First-principles data

vdW-DF3-opt2 run on Fe3Si (space group Fm-3m) finished: longitudinal sound velocity = 6.94 km/s, transverse speed of sound = 3.70 km/s, Debye characteristic temperature = 548 K [observed: Debye temperature = 437 K (calorimetric)]